Calculated properties

RPBE at r²SCAN's lattice run on monoclinic HfO2 (P21/c), C on O's site next to Si on Hf's site, charge -2, at a 4-fold site of O, C1 symmetry finished: average distance between the defect Si atom and 2 neighboring O atoms = 1.694 Å, bond length r(C–Si) in the defect centre = 1.835 Å